First-principles data

[PBEsol ΔSCF on r2SCAN+rVV10 geometries] adsorbate-free (111) surface of CoSi2 with Si/Co/Si as its top three atomic layers, surface Si atom (bonded to 3 Co, and to N of the adsorbate; 0.1 Å above the adsorbate-free surface's top heavy atom; one of 2 alike) beside intact adsorbed HfCp(NMe2)3, 0.91 nm⁻² coverage (remark: its lab check passed, but had no case like this): binding energy Eb of the silicon 2p3/2 level with respect to the Fermi energy after calibration to one experimental line = 99.55 eV, XPS chemical shift of Si 2p3/2 from the substrate component = -0.02 eV
[HSE06 ΔSCF on r2SCAN+rVV10 geometries] clean (100) surface of silicon with p(2×2) ordering of buckled dimers, Si atom (bonded to 2 H, and to 2 Si of the surface) of intact adsorbed SiH2, 0.85 nm⁻² coverage (remark: its lab check passed, but had no case like this): Si 2p3/2 core ionization energy (relative to the vacuum level of the surface with no adsorbate, calibrated using one experimental peak) = 104.80 eV, XPS chemical shift of Si 2p3/2 from the substrate component = 0.51 eV
[RPBE ΔSCF on r2SCAN+rVV10 geometries] Ru(0001), with a quarter layer of O in hcp hollows (2×2), Si atom (bonded to 2 Cl, and to O and Ru of the surface) of intact adsorbed SiCl2, coverage 0.99 per nm² (remark: its lab check passed, but had no case like this; a bond of the surface opens): binding energy Eb of the silicon 2p3/2 level with respect to the Fermi energy after calibration to one experimental line = 100.79 eV
[r2SCAN ΔSCF on r2SCAN+rVV10 geometries] gaseous bis(diethylamino)silane (SiH2(NEt2)2), Si atom (bonded to 2 H and 2 N), single molecule in vacuum: Si 2p3/2 photoelectron peak position on a vacuum-referenced binding-energy scale calibrated with one experimental line = 106.12 eV, ΔBE(Si 2p3/2) vs. gas-phase SiH4 (reference Si bonded to 4 H) = -0.98 eV, Si 2p3/2 BE shift, initial-state part (reference: Si bonded to 4 H in gas-phase SiH4) = -0.34 eV, Si 2p3/2 BE shift due to final-state effects, referenced to Si with 4 bonded H neighbors in SiH4 vapor = -0.64 eV
[HSE06 ΔSCF on r2SCAN+rVV10 geometries] CH3-terminated amorphous SiO2 (4.1 Si-CH3 nm⁻²), surface Si atom (bonded to 3 O, and to F of the adsorbate; 1.6 Å below the adsorbate-free surface's top heavy atom) beside reacted NF3 (split into CH3F2N (with CH3 from the slab, with no bond to the surface) and F (on Si)), 0.69 nm⁻² coverage (remark: its lab check passed, but had no case like this; one small patch, and a learned potential made the glass; other products may be lower): Si 2p3/2 core ionization energy (relative to the vacuum level of the surface with no adsorbate, calibrated using one experimental peak) = 108.59 eV, XPS chemical shift of Si 2p3/2 from the substrate component = 0.48 eV
[PBEsol ΔSCF on r2SCAN+rVV10 geometries] bare C54-TiSi2(001), Si atom (in C3H9Si; bonded to 3 C, and to Si of the surface) of reacted SiMe3Cl (split into C3H9Si (on Si and Ti) and Cl (on Ti)), coverage 0.64 per nm² (remark: its lab check passed, but had no case like this; the thin slab distorts; the surface is metastable, as it has a lower form; other products may be lower): binding energy Eb of the silicon 2p3/2 level with respect to the Fermi energy after calibration to one experimental line = 100.11 eV, XPS chemical shift of Si 2p3/2 from the substrate component = 0.95 eV
[r2SCAN ΔSCF on r2SCAN+rVV10 geometries] bare amorphous InGaZnO4 substrate, Si atom (bonded to H and 3 N, and to O of the surface) of intact adsorbed SiH(NMe2)3, 0.86 nm⁻² coverage (remark: its lab check passed, but had no case like this; one small patch, and a learned potential made the glass; at best metastable, as a reacted form is lower; a bond of the surface opens): Si 2p3/2 core ionization energy (relative to the vacuum level of the surface with no adsorbate, calibrated using one experimental peak) = 107.00 eV
[PBEsol ΔSCF on r2SCAN+rVV10 geometries] bare, unpassivated NiSi(010) (space group No. 62, Pnma setting, b shortest), surface Si atom (bonded to 4 Ni and Si, and to Cl of the adsorbate; 0.1 Å above the adsorbate-free surface's top heavy atom; one of 2 alike) beside reacted SnCl4 (split into Cl2Sn (on Ni and Si) and 2 × Cl (on Si)), 0.89 nm⁻² coverage (remark: its lab check passed, but had no case like this; the thin slab distorts; the surface is metastable, as it has a lower form; other products may be lower): binding energy Eb of the silicon 2p3/2 level with respect to the Fermi energy after calibration to one experimental line = 100.00 eV, XPS chemical shift of Si 2p3/2 from the substrate component = 0.23 eV